{"formula": "amorphous InGaZnO₄ with a low mass density of 5.53 g cm⁻³", "case": "O atom (bonded to 1 In and 2 Ga; 3.79 Å from the defect) at interstitial H (charge +1; as a hydroxyl; nearest metals Ga at 2.4 Å, Ga at 2.6 Å, Zn at 2.6 Å, Zn at 2.9 Å and Ga at 3.0 Å)", "xc": "r2SCAN", "remark": "such values missed their lab check; a learned potential made the glass", "¹⁷O quadrupole coupling C_Q (eQV_zz/h) [MHz]": 5.19, "quadrupolar asymmetry": 0.57}
{"formula": "α-cristobalite SiO2(101) with 4.9 single silanols per nm²", "case": "band of the Si-O stretch of OH bonded to Si (mixed with the bend of OH bonded to Si; motion of the slab's own bonds; 3 modes per cell) at the reacting site before the step O-H* + SiMe2(NMe2)2 → O-SiMe2(NMe2)* + HNMe2, 1.6 nm² cell", "xc": "PBEsol", "remark": "not checked against measurements", "out-of-plane IR intensity per cell [km/mol]": 270}
{"formula": "4-atom Al cluster on Ru(0001), with a full layer of H in fcc hollows", "case": "adsorption only, no surface reaction", "xc": "RPBE", "remark": "the same calculation in r2SCAN+rVV10 missed its lab check; a larger cell may hold a lower, longer shape; rests on an intact structure that is metastable against reacting with the surface", "energy of the heaped or upright form less the flat-lying form [eV]": 0.16}
{"formula": "diamond cubic silicon", "sg": "Fd3̄m", "case": "substitutional Ga complexed with Fe at an interstitial site, charge 0, spin 3/2, about C3v symmetry, nucleus: Si with 4 Si at 2.34 to 2.36 Å, 4.79 Å from the atom with the most spin, mean of 3 alike", "xc": "r²SCAN on HSE06 geometries", "remark": "the isotropic part lacks core polarization", "Si-29 contact hyperfine constant [MHz]": 2.96, "²⁹Si anisotropic hyperfine parameter b (with A∥ = a + 2b) [MHz]": -0.42}
{"formula": "amorphous HfO₂ with an initial OH density of 6.7 × 10¹⁴ cm⁻², after adsorbing 6.7 × 10¹⁴ HCl cm⁻²", "case": "reaction HCl(g) → HCl(surface, split or whole), cell area 1.20 nm²", "xc": "rev-vdW-DF2//r²SCAN+rVV10", "remark": "not checked against measurements; a rebuilt layer, which a real surface needn't reach; one patch of a glass that a learned potential made", "mean reaction energy between zero coverage and this coverage [eV]": -0.99, "average reaction energy from 5.0 per nm² to this coverage [eV]": -0.65}